DFT results

[PBEsol] yttrium iridium silicide Y2Ir3Si5 (space group #15), indium substituting for silicon (In_Si) (site 3 of 3), 1 in 20: substitution energy = 1.83 eV